DFT results

## amorphous hafnium silicon oxide (Hf0.61Si0.39O2)
r²SCAN+rVV10 results
remark: a learned potential made the glass; this method failed its lab check; its conductivities tend to be low
Allen-Feldman thermal conductivity at 600 K: 0.807 W/m-K

## amorphous lanthanum hafnium oxide (Hf/(La+Hf) = 0.17)
r²SCAN+rVV10 results
remark: a learned potential made the glass; this method failed its lab check; its conductivities tend to be low
Allen-Feldman thermal conductivity at 600 K: 0.839 W/m-K

## amorphous Si–C–N–O (11 at.% Si, 69 at.% C, 13 at.% N and 7 at.% O, mass density 3.003 g cm⁻³)
r²SCAN+rVV10 results
remark: a learned potential made the glass; the glass is under strong stress; the alloy has partly unmixed; this method failed its lab check; its conductivities tend to be low
Allen-Feldman thermal conductivity at 100 K: 0.422 W/m-K
Allen-Feldman thermal conductivity at 150 K: 0.772 W/m-K
Allen-Feldman thermal conductivity at 200 K: 1.11 W/m-K
Allen-Feldman thermal conductivity at 250 K: 1.40 W/m-K
Allen-Feldman thermal conductivity at 400 K: 2.01 W/m-K
Allen-Feldman thermal conductivity at 500 K: 2.25 W/m-K

## amorphous Si79Al21 oxynitride with 51% N
r²SCAN+rVV10 results
remark: a learned potential made the glass; this method failed its lab check; its conductivities tend to be low
Allen-Feldman thermal conductivity at 100 K: 0.472 W/m-K
Allen-Feldman thermal conductivity at 150 K: 0.741 W/m-K
Allen-Feldman thermal conductivity at 200 K: 0.945 W/m-K
Allen-Feldman thermal conductivity at 250 K: 1.10 W/m-K
Allen-Feldman thermal conductivity at 400 K: 1.37 W/m-K
Allen-Feldman thermal conductivity at 500 K: 1.46 W/m-K

## amorphous Zn-Sn-O (cation ratio Zn:Sn = 65:35)
r²SCAN+rVV10 results
remark: a learned potential made the glass; this method failed its lab check; its conductivities tend to be low
Allen-Feldman thermal conductivity at 100 K: 0.470 W/m-K
Allen-Feldman thermal conductivity at 150 K: 0.610 W/m-K
Allen-Feldman thermal conductivity at 200 K: 0.705 W/m-K
Allen-Feldman thermal conductivity at 250 K: 0.771 W/m-K
Allen-Feldman thermal conductivity at 400 K: 0.871 W/m-K
Allen-Feldman thermal conductivity at 500 K: 0.901 W/m-K

## amorphous NbTiTeOx (Nb:Ti:Te = 35:7:58)
r²SCAN+rVV10 results
remark: a learned potential made the glass; this method failed its lab check; its conductivities tend to be low
Allen-Feldman thermal conductivity at 100 K: 0.332 W/m-K
Allen-Feldman thermal conductivity at 150 K: 0.446 W/m-K
Allen-Feldman thermal conductivity at 200 K: 0.528 W/m-K
Allen-Feldman thermal conductivity at 250 K: 0.586 W/m-K
Allen-Feldman thermal conductivity at 400 K: 0.681 W/m-K
Allen-Feldman thermal conductivity at 500 K: 0.712 W/m-K

## amorphous HfNbOx (Hf:Nb = 75:25)
r²SCAN+rVV10 results
remark: a learned potential made the glass; this method failed its lab check; its conductivities tend to be low
Allen-Feldman thermal conductivity at 600 K: 0.998 W/m-K

## amorphous Si-La-Al-O-N (cation ratio Si:La:Al = 76:18:6, N/(N+O) = 0.59)
r²SCAN+rVV10 results
remark: a learned potential made the glass; this method failed its lab check; its conductivities tend to be low
Allen-Feldman thermal conductivity at 100 K: 0.361 W/m-K
Allen-Feldman thermal conductivity at 150 K: 0.550 W/m-K
Allen-Feldman thermal conductivity at 200 K: 0.694 W/m-K
Allen-Feldman thermal conductivity at 250 K: 0.802 W/m-K
Allen-Feldman thermal conductivity at 400 K: 0.995 W/m-K
Allen-Feldman thermal conductivity at 500 K: 1.06 W/m-K

## amorphous La-Al-Hf-Y-O-N (cation ratio La:Al:Hf:Y = 63:19:9:9, N/(N+O) = 0.32)
r²SCAN+rVV10 results
remark: a learned potential made the glass; this method failed its lab check; its conductivities tend to be low
Allen-Feldman thermal conductivity at 100 K: 0.397 W/m-K
Allen-Feldman thermal conductivity at 150 K: 0.522 W/m-K
Allen-Feldman thermal conductivity at 200 K: 0.607 W/m-K
Allen-Feldman thermal conductivity at 250 K: 0.664 W/m-K
Allen-Feldman thermal conductivity at 400 K: 0.750 W/m-K
Allen-Feldman thermal conductivity at 500 K: 0.774 W/m-K

## amorphous Zr36La26Si26Al12 oxide
r²SCAN+rVV10 results
remark: a learned potential made the glass; this method failed its lab check; its conductivities tend to be low
Allen-Feldman thermal conductivity at 600 K: 0.906 W/m-K

## amorphous Ga37In32Sn31 oxide
r²SCAN+rVV10 results
remark: a learned potential made the glass; this method failed its lab check; its conductivities tend to be low
Allen-Feldman thermal conductivity at 100 K: 0.441 W/m-K
Allen-Feldman thermal conductivity at 150 K: 0.582 W/m-K
Allen-Feldman thermal conductivity at 200 K: 0.680 W/m-K
Allen-Feldman thermal conductivity at 250 K: 0.748 W/m-K
Allen-Feldman thermal conductivity at 400 K: 0.855 W/m-K
Allen-Feldman thermal conductivity at 500 K: 0.887 W/m-K

## amorphous As46Si21Se33
r²SCAN+rVV10 results
remark: a learned potential made the glass; this method failed its lab check; its conductivities tend to be low
Allen-Feldman thermal conductivity at 100 K: 0.133 W/m-K
Allen-Feldman thermal conductivity at 150 K: 0.143 W/m-K
Allen-Feldman thermal conductivity at 200 K: 0.148 W/m-K
Allen-Feldman thermal conductivity at 250 K: 0.151 W/m-K
Allen-Feldman thermal conductivity at 400 K: 0.155 W/m-K
Allen-Feldman thermal conductivity at 500 K: 0.156 W/m-K

## amorphous HfZrLuAlOx (Hf:Zr:Lu:Al = 71:11:10:8)
r²SCAN+rVV10 results
remark: a learned potential made the glass; this method failed its lab check; its conductivities tend to be low
Allen-Feldman thermal conductivity at 100 K: 0.400 W/m-K
Allen-Feldman thermal conductivity at 150 K: 0.552 W/m-K
Allen-Feldman thermal conductivity at 200 K: 0.669 W/m-K
Allen-Feldman thermal conductivity at 250 K: 0.754 W/m-K
Allen-Feldman thermal conductivity at 400 K: 0.894 W/m-K
Allen-Feldman thermal conductivity at 500 K: 0.937 W/m-K

## amorphous SiAlNaOx (Si:Al:Na = 73:15:12)
r²SCAN+rVV10 results
remark: a learned potential made the glass; the cells have voids; this method failed its lab check; its conductivities tend to be low
Allen-Feldman thermal conductivity at 100 K: 0.449 W/m-K
Allen-Feldman thermal conductivity at 150 K: 0.621 W/m-K
Allen-Feldman thermal conductivity at 200 K: 0.740 W/m-K
Allen-Feldman thermal conductivity at 250 K: 0.826 W/m-K
Allen-Feldman thermal conductivity at 400 K: 0.979 W/m-K
Allen-Feldman thermal conductivity at 500 K: 1.04 W/m-K

## amorphous zirconium aluminum oxide (Al/(Zr+Al) = 0.23)
r²SCAN+rVV10 results
remark: a learned potential made the glass; this method failed its lab check; its conductivities tend to be low
Allen-Feldman thermal conductivity at 100 K: 0.487 W/m-K
Allen-Feldman thermal conductivity at 150 K: 0.708 W/m-K
Allen-Feldman thermal conductivity at 200 K: 0.867 W/m-K
Allen-Feldman thermal conductivity at 250 K: 0.980 W/m-K
Allen-Feldman thermal conductivity at 400 K: 1.16 W/m-K
Allen-Feldman thermal conductivity at 500 K: 1.21 W/m-K

## amorphous Si-O-N (N/(N+O) = 0.05)
r²SCAN+rVV10 results
remark: a learned potential made the glass; the cells have voids; this method failed its lab check; its conductivities tend to be low
Allen-Feldman thermal conductivity at 600 K: 1.17 W/m-K